Calculated properties

HSE06 predicts that V4O3F9 in P1 has a sizes of the largest moments within atomic spheres (V) of 1.43 μB and a sizes of the largest moments within atomic spheres (O) of 0.17 μB.

HSE06 predicts that TlFeI3 in Pnma has a sizes of the largest moments within atomic spheres (Fe) of 3.63 μB.